Computed values

A Ga atom (bonded to 4 O; 3.58 Å from the defect) at an O vacancy (charge 0; the missing O was bonded to 1 In, 1 Ga and 1 Zn; nearest metals In at 1.3 Å, Ga at 1.7 Å, Zn at 3.2 Å, In at 3.4 Å and Zn at 3.5 Å) in amorphous In-Ga-Zn oxide (In:Ga:Zn = 1:2:1) was studied in HSE06 on r2SCAN geometries (remark: such values missed their lab check; a learned potential made the glass; includes a lasting rearrangement of the glass), where its quadrupole coupling C_Q of ⁷¹Ga equals 23.3 MHz.

the gas-phase reaction Mo(Me-amd)3 + H2 → MoH(Me-amd)2 + HMe-amd (Me-amd: N,N'-dimethylacetamidinato) was studied in ωB97M-V//PBE0-D3(BJ) (remark: not checked against measurements), where its Gibbs energy of reaction at 700 K and 1 bar equals 75 kJ/mol.

Within r2SCAN on HSE06 geometries, C on Si's site next to interstitial C in 4H-SiC (space group P63mc) (4H polytype, charge +1, spin 1/2, on the quasi-cubic site of Si, about Cs symmetry, nucleus: C with 1 C at 1.52 Å and 3 Si at 1.88 to 1.98 Å, 1.52 Å from the atom with the most spin, mean of 2 alike) (remark: in a test radical the isotropic part was over 25% off the all-electron value) is found to have an isotropic ¹³C hyperfine coupling a of -12.5 MHz and an axial ¹³C hyperfine coupling b (A∥ = a + 2b) of 3.37 MHz.

A defect pair of a hafnium-for-aluminum substitution and a missing aluminum atom in AlN (aluminum nitride) (charge -1, spin 1/2, about C1 symmetry, nucleus: Al with 4 N at 1.87 to 1.90 Å, 1.87 Å from the atom with the most spin) was studied in r2SCAN on HSE06 geometries, where its net spin on the atom (in its Voronoi cell) equals -0.003 electrons.